Calculated properties

DFT (PBEsol) predicts that an Al dopant on a Si site (next to 2 Ge, 1 Ir and 5 Ni) in Ge1 Ir1 Ni3 Si3 (space group Pm, no. 6) (1 in 12) has a density of states within about 0.4 eV of the Fermi energy of 0.290 states/eV per atom.